Calculated properties

amorphous SiO2 with 4.1 OH per nm², reaction O-H* + MoO2Cl2 → O-MoO2Cl* + HCl at a full inhibitor layer of trimethoxy(phenyl)silane (bound by SiPh(OMe)3 + H* → SiC8H11O2* + CH4O; 2.1 per nm²), less one molecule per cell,, 1.45 nm² cell, gas at 10 Pa by transition-state theory on ωB97M-V//r2SCAN+rVV10 (remark: not checked against measurements; one patch of a glass that a learned potential made; the reference layer relaxed to a lower form; the slab has a lower form; with estimated vibrations) => Arrhenius activation energy of the reaction from the adsorbed state (400 °C) 0.88 eV, log10 of the rate constant of the reaction from the adsorbed state in s⁻¹ (400 °C) 6.6, log10 of the reverse rate constant in s⁻¹ (400 °C) 10.0, Arrhenius activation energy of desorption of the gaseous product (400 °C) 0.35 eV, log10 of the rate constant of desorption of the gaseous product in s⁻¹ (400 °C) 12.9, log10 of the reaction probability per collision (400 °C) -3.6